Simulation summary

Compound  Symmetry  Case  Theory  Remark  Result  expt.
tetragonal Mn-Rh compound Mn5Rh  P4/mmm  -  DFT (PBEsol)  without LO-TO splitting  highest phonon wavenumber at q = 0 (without LO–TO splitting) 266 cm⁻¹  -
Cd2Zn3STe4  R3m  +6.75% shear strain between [1-100] and [11-20]  Stillinger-Weber (force field)  -  energy difference ΔE with respect to the unstrained lattice 8.549 meV/atom; tangential stress 1.489 GPa  -
orthorhombic Ti3Co2RuSi3 (titanium cobalt ruthenium silicide)  Amm2  -  MACE-MPA-0 (machine-learned potential)  -  average volume per atom 13.4 Å3/atom  -
monoclinic In4BP2Sb3  C2  -  DFT (PBEsol)  -  crystallographic density D_x 6.737 g/cc; average distance from each atom to its closest neighbor 2.670 angstrom; a 3.127 angstrom; cell parameter along the b axis 39.84 angstrom; lattice constant c 3.873 angstrom; conventional-cell β 113.6 degrees  -
monoclinic La-Y-Co-In compound LaY3Co2In2  Cm  -1% biaxial strain in the (001) plane  WC  -  electronic DOS in a window of about ±0.2 eV centered on the Fermi energy 0.762 states/eV per atom  -
cubic HfO2 (hafnium oxide)  Pa-3  on the lattice of PtO2  DFT (PBEsol)  -  electron band mass 0.55 mₑ  -
ThCr2Si2-type BaPd2As2  I4/mmm  at 3 GPa  WC  -  electronic DOS in a window of about ±0.2 eV centered on the Fermi energy 0.416 states/eV per atom  -
rhombohedral ordered ScAs0.5Sb0.5  R-3m  P2/m order with 50% unlike pairs  MACE-MPA-0 (machine-learned potential)  -  average volume per atom 23.0 Å3/atom  -
orthorhombic ordered GaP0.2As0.6Sb0.2  Imm2  -  GFN1-xTB (tight binding)  -  K_0 59 GPa  -
Co2Ag2Ir3  Cm  +0.8% biaxial strain in the (001) plane  HSE06 hybrid DFT  doubtful: it relaxed to a cell whose proportions differ from the given one's by over 8%  calculated bandgap energy 0.00 eV  -
rhombohedral KIrSe2 (potassium iridium selenide)  R-3m  -  DFT-LDA  -  lowest optical-branch frequency at the BZ center (negative for an imaginary mode) 108.9 cm⁻¹  -
monoclinic C2H6Zn  P21/c  at 2 GPa  HSE06+D3  -  maximum first-shell Zn–neighbour separation r_max 1.932 angstrom; volume strain ε_V -15.12 %  -
kesterite CdCu2GeSe4  I-4  on the lattice of MgCu2GeSe4  HSE06 hybrid DFT  -  calculated bandgap energy 1.13 eV  unstrained CdCu2GeSe4 (α, stannite type, I-42m): band gap = 1.2 eV
MgPbP2  I-42d  -  GAM  -  electron band mass 0.10 mₑ  -
rhombohedral CdSiBr6  R-3  -  DFT (PBEsol)  -  formation energy from the elements -0.78 eV/atom  -
YGeTaO6  P312  -2% biaxial strain in the (0001) plane  r2SCAN meta-GGA  -  threshold energy for strong absorption (10 per micrometer) 4.902 eV; spectral reflectance at 589 nm 12.40 %; 589 nm refractive index 2.087; optical constant k at λ = 589 nm 0.000; 193 nm refractive index 2.067; optical constant k at λ = 193 nm 0.770  -
CuSnOS  P4/nmm  on the lattice of CuGeOS  rev-vdW-DF2  -  electronic DOS in a window of about ±0.2 eV centered on the Fermi energy 0.412 states/eV per atom  -
cubic SiH4  I-43m  -  HLE17  -  50th-percentile optical transition energy 10.40 eV  -
rhombohedral La2MgSiSe6  R-3  -  GAM  -  formation energy from the elements -0.87 eV/atom  -
tetragonal Fe-Ni-Cu compound FeNiCu2  P4mm  -  DFT (PBEsol)  -  atomic orbital magnetic moment (most magnetic element) 0.061 μ_B  -
triclinic BaSbH  P1  +3% biaxial strain in the (010) plane  r2SCAN meta-GGA  -  hole effective mass (harmonic mean over directions) 0.593 mₑ  -
trigonal Ni-Au-In-Bi compound NiAu2InBi  P3m1  on the lattice of PdAu2InBi  DFT-LDA  -  electronic DOS in a window of about ±0.2 eV centered on the Fermi energy 0.578 states/eV per atom  -
hexagonal Cs2AgAuTe2 (cesium silver gold telluride)  P-6m2  -  LDA+SOC  without LO-TO splitting  highest phonon wavenumber at q = 0 (without LO–TO splitting) 157 cm⁻¹  -
tetragonal Mn-Pd-Fe compound Mn2PdFe9  P4/mmm  -  PBEsol+DMFT  -  largest persistent d-electron local moment in the paramagnet 2.042 μ_B; largest instantaneous d-shell magnetic moment 2.641 μ_B  -